Computed values

Formula & Space group & Case & Theory & Remark & Result \\
\hline
F$_{4}$Ge$_{3}$Li$_{6}$N$_{4}$O$_{4}$Zn$_{3}$ & I$\bar{4}$ & - & HSE06 & - & E$_{f}$ -1.74 eV per atom \\
BiNiO3 & P-1 & temperature: 300 & r2SCAN+U & without scattering by spins & r2SCAN+U Boltzmann-transport lattice thermal conductivity κ$_{l}$ along the highest-κ direction at 300 K 3.88 W m-1 K-1; average lattice thermal conductivity of the isotopically pure crystal at 300 K (BTE, r2SCAN+U) 3.22 W m-1 K-1; BTE-calculated LTC along the a axis at 300 K using r2SCAN+U 3.54 W m-1 K-1; κ$_{lat}$,b (300 K, BTE, r²SCAN+U) 2.97 W m-1 K-1; κ$_{L}$ along c at 300 K (r2SCAN+U, phonon BTE) 3.11 W m-1 K-1 \\
GaNaP$_{2}$Rb$_{4}$ & Ibam & - & r2SCAN & - & density 2.42 g/cm3; E$_{coh}$ per atom 2.10 eV per atom \\
Si13F42 & Pm & - & r2SCAN with independent particles and HSE06's gap, at 589 nm & - & Δn at 589 nm (for hν < direct E$_{g}$) 0.204; refractive index n at 589 nm (below the direct band gap) 1.37 \\
K2NiF4-type Ba$_{2}$O$_{4}$Zr & - & - & r2SCAN & - & electronic dielectric permittivity ε$_{el}$ (r2SCAN meta-GGA) 4.15 \\
lanthanum(III) tungstate (La$_{2}$W$_{3}$O$_{12}$) & C2/c & temperature: 300 & Boltzmann equation in r2SCAN & - & lattice thermal conductivity along the least conductive direction at 300 K (BTE, r2SCAN) 1.46 W m-1 K-1; ratio of κ$_{L}$ in the most conductive direction to that in the least conductive at 300 K (Boltzmann transport, r²SCAN) 1.28; r2SCAN average phonon linewidth-to-frequency ratio at 300 K 2.9 %; Wigner coherence term as a fraction of the total lattice thermal conductivity at 300 K (r2SCAN, Boltzmann transport) 21.52 % \\
C$_{2}$HfMo & R$\bar{3}$m & - & r2SCAN & - & E$_{f}$ -0.52 eV per atom \\
Sc5S4Cl2 & P3m1 & - & linear response in r2SCAN & - & electron-phonon coupling constant λ 0.76 \\